Simulation summary

r²SCAN run on Σ11 (113)[1-10] symmetric tilt grain boundary in bcc Ta finished: shortest Ta-Ta contact = 2.55 angstrom